At the r2SCAN level, Cd<sub>4</sub>Sr (I4/mmm) shows a lowest optical phonon at the zone centre (negative if imaginary) of 48.94 cm⁻¹.